crystal & space group & method & result \\
\hline
orthorhombic Al4 Pd1 Ru1 Y2 & Amm2 & DFT (r2SCAN) & intraband plasma frequency 3.60 eV; rms band velocity at the Fermi level 3.98 ×10⁵ m/s; ρ$_0$ × λ 16.2 ×10⁻¹⁶ Ω m²; lowest Drude plasma frequency 3.13 eV; largest principal plasma frequency 4.29 eV; electrical resistivity times electron mean free path (ρ·λ) for transport along the best axis 12.1 ×10⁻¹⁶ Ω m² \\
NaCl-type zinc selenide & - & DFT (r2SCAN) & intraband plasma frequency 2.40 eV; rms band velocity at the Fermi level 3.98 ×10⁵ m/s; ρ$_0$ × λ 43.2 ×10⁻¹⁶ Ω m² \\
orthorhombic Nb1 Zn5 & Cmmm & DFT (r2SCAN) & intraband plasma frequency 4.69 eV; rms band velocity at the Fermi level 6.84 ×10⁵ m/s; ρ$_0$ × λ 16.5 ×10⁻¹⁶ Ω m²; lowest Drude plasma frequency 4.07 eV; largest principal plasma frequency 5.64 eV; electrical resistivity times electron mean free path (ρ·λ) for transport along the best axis 12.0 ×10⁻¹⁶ Ω m² \\
orthorhombic Ir1 La1 Sb2 & Cmmm & r²SCAN+rVV10 & intraband plasma frequency 2.44 eV; rms band velocity at the Fermi level 7.00 ×10⁵ m/s; ρ$_0$ × λ 62.8 ×10⁻¹⁶ Ω m²; lowest Drude plasma frequency 1.82 eV; largest principal plasma frequency 3.25 eV; electrical resistivity times electron mean free path (ρ·λ) for transport along the best axis 37.2 ×10⁻¹⁶ Ω m² \\
rhombohedral K4 Li1 Pa3 Se8 & R$\bar{3}$m & r²SCAN+rVV10 & intraband plasma frequency 0.81 eV; rms band velocity at the Fermi level 1.32 ×10⁵ m/s; ρ$_0$ × λ 105 ×10⁻¹⁶ Ω m²; lowest Drude plasma frequency 0.34 eV; largest principal plasma frequency 0.97 eV; electrical resistivity times electron mean free path (ρ·λ) for transport along the best axis 74.1 ×10⁻¹⁶ Ω m² \\
cubic Ga1 Gd3 O1 & Pm$\bar{3}$m & DFT (r2SCAN) & intraband plasma frequency 2.30 eV; rms band velocity at the Fermi level 3.18 ×10⁵ m/s; ρ$_0$ × λ 31.7 ×10⁻¹⁶ Ω m² \\
tetragonal Al4 Fe1 Rh5 & P4/mmm & DFT (r2SCAN) & intraband plasma frequency 3.97 eV; rms band velocity at the Fermi level 5.67 ×10⁵ m/s; ρ$_0$ × λ 21.1 ×10⁻¹⁶ Ω m²; lowest Drude plasma frequency 3.42 eV; largest principal plasma frequency 4.22 eV; electrical resistivity times electron mean free path (ρ·λ) for transport along the best axis 17.8 ×10⁻¹⁶ Ω m² \\
tetragonal B2 Ca1 N1 Rh2 & I4/mmm & DFT (r2SCAN) & intraband plasma frequency 4.82 eV; rms band velocity at the Fermi level 6.45 ×10⁵ m/s; ρ$_0$ × λ 15.3 ×10⁻¹⁶ Ω m²; lowest Drude plasma frequency 2.95 eV; largest principal plasma frequency 5.52 eV; electrical resistivity times electron mean free path (ρ·λ) for transport along the best axis 12.0 ×10⁻¹⁶ Ω m² \\